Simulation summary

1. rhombohedral MgCu5 intermetallic (R32): hybrid DFT (HSE06) calculated band gap 0.00 eV
2. Sc5HfAg4 (P4/mmm): DFT-PBEsol calculated band gap 0.00 eV
3. hexagonal Au3Cu2Zn3 intermetallic (P-62m), (10-10) surface plane, 6.0 Å thick: DFT (r2SCAN) calculated band gap 0.00 eV
4. monoclinic cesium gold cadmium oxide Cs2AuCdO (010) (P21/m), 9.7 Å thick: hybrid DFT (HSE06) calculated band gap 0.75 eV